Calculated properties

* Ba2NiBr6 (P21/c): r2SCAN+U+rVV10 quadrupole coupling size (Ni) 10.6 MHz, highest NQR line (Ni) 5.84 MHz
* CuGa4 (Cmmm): DFT-r2SCAN quadrupole coupling size (Ga) 14.8 MHz, highest NQR line (Ga) 7.63 MHz
* Hf2TiInN (P4/mmm): DFT-r2SCAN quadrupole coupling size (Ti) 54.8 MHz, highest NQR line (Ti) 11.7 MHz, field gradient Vzz (In) -2.30 ×10²¹ V/m², field gradient's asymmetry (In) 0.00, quadrupole coupling size (In) 42.9 MHz, highest NQR line (In) 7.14 MHz
* BaSc2As2O (P4/mmm): DFT-r2SCAN quadrupole coupling size (Sc) 21.4 MHz, highest NQR line (Sc) 4.31 MHz, field gradient Vzz (As) 2.37 ×10²¹ V/m², field gradient's asymmetry (As) 0.00, quadrupole coupling size (As) 17.8 MHz, highest NQR line (As) 8.90 MHz
* LaNi2Al3 (Cmcm): DFT-r2SCAN quadrupole coupling size (Ni) 9.46 MHz, highest NQR line (Ni) 4.81 MHz
* Ba2PuSbO6 (C2/m): r2SCAN+U quadrupole coupling size (Sb) 18.2 MHz, highest NQR line (Sb) 5.40 MHz
* TiTa14Ru (Cmmm): DFT-r2SCAN quadrupole coupling size (Ru) 9.52 MHz, highest NQR line (Ru) 2.72 MHz
* V3Mo2Cr2 (C2/m): DFT-r2SCAN quadrupole coupling size (Cr) 1.75 MHz, highest NQR line (Cr) 0.908 MHz